Sc4Te4Se (C2/m), (110) surface, 11.3 Å film / HISS / calculated Eg 0.00 eV
NiAl₂ (100) (I4/mmm, No. 139), 4.0 Å film / r2SCAN / calculated Eg 0.00 eV
MoWO₆ (P1̄, No. 2) / DD-RSH-CAM / calculated Eg 3.42 eV
Ba₂HfOS₃ (010) (Immm, No. 71), 10.0 Å film / r²SCAN+D3(BJ) / calculated Eg 2.08 eV